Formula & Symmetry & Case & Theory & Remark & Result \\
\hline
silicon carbodiimide nitride & Aea2 & C-site Cd (Cd_C) & r2SCAN with HSE06 band edges & - & zero-phonon line for electron capture in charge state +2 4.18 eV; dFC (electron capture, initial charge state +2) 1.34 eV; average phonon energy ⟨ħω⟩ for electron trapping at a defect of charge +2 119 meV; classical electron capture barrier ΔEb (initial charge +2) 1.50 eV; emission FWHM at 300 K for electron capture in charge state +2 0.95 eV \\
Zn4SeS3 & P-43m & Pd on Zn's site, an ordered alloy & hybrid DFT (HSE06) & - & zero-phonon line for electron capture in charge state 0 1.58 eV; dFC (electron capture, initial charge state 0) 0.29 eV; average phonon energy ⟨ħω⟩ for electron trapping at a defect of charge 0 33 meV; lower limit of the Huang-Rhys parameter for electron capture at q = 0 8.9; classical electron capture barrier ΔEb (initial charge 0) 1.41 eV; peak photon energy emitted if electron capture by the 0 charge state is radiative 1.28 eV \\
Ge4SeS3 & P-1 & Au on Ge's site, an ordered alloy, on the 2i site with 2 S + 1 Se neighbours at a mean 2.48 Å & r2SCAN+rVV10 with HSE06 band edges & may be too deep; this method missed its lab check on levels & zero-phonon transition energy for hole capture by the q = -3 defect 1.05 eV; relaxation energy for hole capture in charge state -3 0.27 eV; mean energy of the phonons coupled to hole capture by a centre of charge -3 17 meV; lower bound on the HR factor for hole capture at charge -3 15.5; classical NMP hole-capture barrier (initial charge state -3) 0.57 eV; luminescence band width at 300 K for capture of a hole by the defect with charge -3 0.28 eV \\
YAG (Y3Al5O12) & Ia-3d & Nb on Y's site & hybrid DFT (HSE06) & - & zero-phonon line for electron capture in charge state +2 3.62 eV; dFC (electron capture, initial charge state +2) 1.05 eV; average phonon energy ⟨ħω⟩ for electron trapping at a defect of charge +2 82 meV; lower limit of the Huang-Rhys parameter for electron capture at q = +2 12.8; classical electron capture barrier ΔEb (initial charge +2) 1.58 eV; peak photon energy emitted if electron capture by the +2 charge state is radiative 2.57 eV \\
luzonite-type Ga0.75Al0.25As & - & W at an interstitial site (W_i), ordered phase of the alloy & DD-RSH-CAM & a lower state may be missing; this method missed its lab check on levels & zero-phonon transition energy for hole capture by the q = 0 defect 0.98 eV; relaxation energy for hole capture in charge state 0 0.14 eV; mean energy of the phonons coupled to hole capture by a centre of charge 0 28 meV; lower bound on the HR factor for hole capture at charge 0 5.0; classical NMP hole-capture barrier (initial charge state 0) 1.24 eV; PL peak position for radiative hole capture by the 0 charge state 0.84 eV \\
AlSb & F-43m & Au on Al's site & DD-RSH-CAM & may be too deep & zero-phonon line for electron capture in charge state -1 0.93 eV; dFC (electron capture, initial charge state -1) 0.13 eV; average phonon energy ⟨ħω⟩ for electron trapping at a defect of charge -1 32 meV; lower limit of the Huang-Rhys parameter for electron capture at q = -1 4.1; classical electron capture barrier ΔEb (initial charge -1) 1.19 eV; peak photon energy emitted if electron capture by the -1 charge state is radiative 0.80 eV \\
rhombohedral barium titanate & - & Ba-site Mo (Mo_Ba) & DD-RSH-CAM & - & zero-phonon line for electron capture in charge state +4 2.86 eV; dFC (electron capture, initial charge state +4) 1.14 eV; average phonon energy ⟨ħω⟩ for electron trapping at a defect of charge +4 84 meV; lower limit of the Huang-Rhys parameter for electron capture at q = +4 13.6; classical electron capture barrier ΔEb (initial charge +4) 0.65 eV; peak photon energy emitted if electron capture by the +4 charge state is radiative 1.73 eV \\
ordered AlSb0.125As0.875 & F-43m & Al-site Pd (Pd_Al), ordered alloy, 16e site, first shell of 3 As and 1 Sb atoms, mean neighbour distance 2.49 Å & DD-RSH-CAM & a lower state may be missing & zero-phonon transition energy for hole capture by the q = -1 defect 0.96 eV; relaxation energy for hole capture in charge state -1 0.21 eV; mean energy of the phonons coupled to hole capture by a centre of charge -1 27 meV; lower bound on the HR factor for hole capture at charge -1 7.8; classical NMP hole-capture barrier (initial charge state -1) 0.69 eV; PL peak position for radiative hole capture by the -1 charge state 0.76 eV \\
Al7BN8 & Cm & B-site Cr (Cr_B), ordered phase of the alloy & hybrid DFT (HSE06) & this method missed its lab check on levels & zero-phonon transition energy for hole capture by the q = -1 defect 2.98 eV; relaxation energy for hole capture in charge state -1 0.84 eV; mean energy of the phonons coupled to hole capture by a centre of charge -1 78 meV; lower bound on the HR factor for hole capture at charge -1 10.7; classical NMP hole-capture barrier (initial charge state -1) 1.37 eV; PL peak position for radiative hole capture by the -1 charge state 2.14 eV \\
ordered Mg0.125Zn0.875Se & F-43m & Zn-site W (W_Zn), ordered compound, not a random alloy, Wyckoff site 4b, 4 × Se at d_avg = 2.47 Å & r2SCAN with HSE06 band edges & - & zero-phonon transition energy for hole capture by the q = +1 defect 1.38 eV; relaxation energy for hole capture in charge state +1 0.37 eV; mean energy of the phonons coupled to hole capture by a centre of charge +1 22 meV; lower bound on the HR factor for hole capture at charge +1 17.0; classical NMP hole-capture barrier (initial charge state +1) 0.67 eV; luminescence band width at 300 K for capture of a hole by the defect with charge +1 0.34 eV \\